Computed values

Within optB88-vdW//rev-vdW-DF2, RuCl2(CO) adsorbed on Ru(0001) precovered with 9.8 O per nm² (1.02 nm² cell) (remark: the same calculation in rev-vdW-DF2 missed its lab check on clean surfaces; the layer rearranges into a higher form than its reference, and a lower one may exist) is found to have an energy of formation from Ru(s), CH4(g), H2O(g), HCl(g) and H2(g) of 0.80 eV.

Within RPBE//rev-vdW-DF2, Ta(HCl)(NH)Cl4 adsorbed on the N termination of epsilon-TaN(10-11) (remark: the same calculation in rev-vdW-DF2 missed its lab check) is found to have a reaction energy to form it from solid tantalum and gaseous HCl, NH3 and H2 of -4.42 eV.